DFT results

HSE06 predicts that V_O–2H complex near the interface of a-Hf0.5Zr0.5O2 on a-SiO2 (1.2 Å from interface 1 on the amorphous Hf0.5Zr0.5O2 side) (remark: one site in one model; a nearby site is lower; a lower state of another sort isn't counted; a lower structure may be missing; the passivant doesn't stay bonded at the defect; its depth differs with its charge; not checked against measurements) has a binding energy of 2 H relative to free atoms (positive = bound), with the Fermi level at the valence band maximum of amorphous Hf0.5Zr0.5O2 of 10.06 eV.